[r2SCAN+rVV10] C3H7O5P (#14): electron density of states mass = 11 m_e, effective density of conduction states at 300 K = 8.6e+20 per cm³, distance to the next conduction band = 0.00 eV, hole mass = 9.6 m_e, hole density of states mass = 5.2 m_e, effective density of valence states at 300 K = 3e+20 per cm³
[r2SCAN] BaGeWO6 (#163): electron density of states mass = 1.8 m_e, effective density of conduction states at 300 K = 6.1e+19 per cm³, distance to the next conduction band = 0.00 eV, hole mass = 2.1 m_e, hole density of states mass = 1.9 m_e, effective density of valence states at 300 K = 6.4e+19 per cm³